ordered Na₀.₅Li₀.₅BeF₃ (C2/c) was studied in r2SCAN, where its distance to the convex hull equals 22 meV per atom, its cohesive energy per atom equals 4.90 eV per atom and its density equals 2.46 g/cm³.